DFT results

compound	space group	method	result
tungsten phosphide	I4₁md	r2SCAN	D(E) averaged from about 0.2 eV below to about 0.2 eV above EF 0.506 states/eV per atom; mean Fermi speed 4.972 10⁵ m/s; relative energy E_rel (reference: Pnma structure) 12.16 meV per atom
KMgCl3	Pm-3m	LAK	computed lowest direct bandgap 6.053 eV